Computed values

Formula & Space group & Case & Theory & Surface energy [J/m²] \\
\hline
Hf3GeO8 & I-42m & (105) surface & r2SCAN & 1.66 \\